1. amorphous SiO2 surface with an OH density of 4.1 nm⁻², reaction O-[C2H6ClSi]* + MoO2Cl2 → O-MoOCl2(O[C2H6ClSi])* at a full inhibitor layer of dichlorodimethylsilane (bound by SiMe2Cl2 + H* → SiC2H6Cl* + HCl; 2.8 per nm²), supercell area 1.45 nm², p_gas = 10 Pa: transition-state theory on rev-vdW-DF2//r2SCAN+rVV10 (remark: not checked against measurements; one patch of a glass that a learned potential made; the product can fall back, so it assumes a further step that takes 1 s; the slab has a lower form; with estimated vibrations) log₁₀ of the net reaction rate per surface site (s⁻¹) at 250 °C, side reactions ignored -13.4, log₁₀ of the net reaction rate per surface site (s⁻¹) at 400 °C, side reactions ignored -12.1, log₁₀ of the net reaction rate per surface site (s⁻¹) at 550 °C, side reactions ignored -12.4